Computed values

| crystal | symmetry | theory | remark | result | experiment |
|---|---|---|---|---|---|
| AgNiF4 (silver nickel fluoride) | #13 | r2SCAN+U | the magnetic order is undecided | largest atomic moment 1.70 μB; magnetisation 0.00 T; lead of parallel spins over the best other order 0.0 meV per magnetic atom | - |
| K2CaHfSe4 (potassium calcium hafnium selenide) | #10 | r2SCAN+rVV10 | - | energy of formation -1.8 eV per atom | - |
| As2Se2Te | #14 | HSE06 | - | theoretical least direct gap 1.86 eV; theoretical band gap with spin-orbit coupling 1.61 eV | As2Se2Te (amorphous): optical gap = 1.01 eV (optical absorption edge) |
| Mn2Co3 intermetallic | #139 | r²SCAN | - | net moment 2.3 μB per atom | - |
| stillwellite-type BO5PSr | - | G0W0 from r2SCAN | - | theoretical excess of the least direct gap over the band gap by G0W0, before the exciton 0.00 eV | - |
| I5Si2 | #2 | r2SCAN+D4 | - | volume 41 Å³ per atom | - |
| Lu3TaO4N2 | P21 | HSE06 | - | theoretical least direct gap 4.34 eV; density 10.51 g/cm³ | - |
| AlBBaO4 | #161 | DD-r2SCANH with spin-orbit coupling | - | excess of the least direct gap over the band gap by DD-r2SCANH 0.00 eV | - |
| Na2TiCl4 (sodium titanium chloride) | #55 | PBE | - | theoretical least direct gap 0.22 eV | - |
| Mg4Sb2O9 | P-3c1 | r²SCAN | - | theoretical least direct gap 3.80 eV | - |
| MnGa2 intermetallic | #123 | r2SCAN+rVV10 | - | net moment 0.0 μB per atom | - |
| MgV2N4 (magnesium vanadium nitride) | #164 | r2SCAN+rVV10 | - | energy of formation -0.9 eV per atom | - |